Calculated properties

When the O(C) defect (next to 6 V) in trigonal Nb5V3C3N5 in P3m1, trigonal (11.1% O-doped) is calculated with HSE06, the density of electronic states g(E) within roughly 0.4 eV on either side of the Fermi level is 0.330 states/eV per atom.